First-principles data

- supported Ta_2 cluster on bare NiAl(110), most stable isomer lying flat on the surface: r²SCAN+rVV10 shortest Ta-Ta distance within the cluster 2.52 Å, shortest distance to a surface Ni atom 2.44 Å, net Bader charge on the cluster 0.28 e, net Hirshfeld spin moment on the cluster 0.2 μB, adhesion energy against the free cluster frozen in this shape (positive if bound) 8.06 eV